DFT results

(0001) surface of AlN, three quarters of its topmost aluminum atoms capped by NH<sub>2</sub> and the remainder by NH<sub>3</sub>, following adsorption of 6.0 HF per square nanometer, reaction HF(g) → HF(surface, split or whole), 1.00 nm² slab cell | HSE06//r²SCAN+rVV10 (remark: not checked against measurements; the polar slab has an unscreened field) | mean reaction energy (from zero up to this coverage): -1.69 eV | mean reaction energy (from 4.0 per nm² up to this coverage): -1.79 eV
hydroxylated (101) face of α-cristobalite SiO<sub>2</sub> with 4.9 OH nm⁻² present as single silanols, band of the bend of CH bonded to two C and Hf (mixed with the C-C stretch of CH bonded to two C and Hf; the highest in wavenumber of 5 such; 2 modes per cell) at the reacting site before the step O-Hf(C5H5)(NMe2)2* → O-HfH(C5H5)(NMe2)* + MeN=CH2 (earlier: HfCp(NMe2)3 binds at O-H and loses NMe2 as HNMe2), 1.6 nm² per periodic cell | r²SCAN+rVV10 (remark: not checked against measurements) | infrared intensity (per cell, field normal to the surface): 2.7 km/mol
surface reaction Ta((CH<sub>3</sub>)<sub>3</sub>CN)(ads) → Ta(ads) + (CH<sub>3</sub>)<sub>3</sub>CN(ads) on Al<sub>3</sub>Ta(110) (Al termination) | harmonic transition-state theory on RPBE//rev-vdW-DF2 (remark: the saddle has no imaginary mode on a rigid slab; a much lower path may exist; an earlier saddle may be higher) | log10 of the forward rate constant in s⁻¹ (200 °C): -9.9 | log10 of the forward rate constant in s⁻¹ (300 °C): -6.2 | log10 of the forward rate constant in s⁻¹ (400 °C): -3.7 | log10 of the backward rate constant in s⁻¹ (300 °C, per site at unit coverages): 3.2
clean (0001) surface of cobalt, N atom (bonded to 2 C and Si, and to Co of the surface) of intact adsorbed SiMe3(NMe2), surface coverage 1.19 nm⁻² | r²SCAN ΔSCF on r²SCAN+rVV10 geometries (remark: not checked against measurements) | core-level N 1s binding-energy shift (relative to N bonded to 2 C and Si in gaseous SiMe3(NMe2), after adding the adsorbate-free surface's work function): 0.41 eV | initial-state part of the N 1s shift (relative to N bonded to 2 C and Si in gaseous SiMe3(NMe2), after adding the adsorbate-free surface's work function): 2.76 eV | final-state (screening) part of the N 1s shift (relative to N bonded to 2 C and Si in gaseous SiMe3(NMe2), after adding the adsorbate-free surface's work function): -2.35 eV